With PET-MAD-S 1.6+D3(BJ) (machine-learned potential), we obtain for trigonal Bi2STeCl2 [P3m1, #156] a shear modulus (Hill average) of 12.69 GPa, a Young's modulus (Hill average) of 32.35 GPa, an elastic constant C11 of 55.86 GPa, an elastic constant C12 of 21.58 GPa, an elastic constant C13 of 14.15 GPa and an elastic constant C33 of 24.88 GPa.
Calculations on hexagonal GaBr2I [P6_3/mmc, #194] with PET-OMat-S (machine-learned potential) yield a volume of 42.7 Å³ per atom.
With AM05, we obtain for NaSr2SbO [P4/mmm] a volume of 24.3 Å³ per atom.
With vdW-DF-cx, we obtain for orthorhombic NbNi2 [Immm, #71] (+3.6% (001) biaxial strain, out-of-plane dimension fixed) a density of states within about 0.2 eV of the Fermi level of 0.773 states/eV per atom, a mean Fermi velocity of 3.691 10⁵ m/s, an energy relative to the unstrained cell of 47.95 meV/atom and a mean in-plane stress, positive in tension of 15.66 GPa.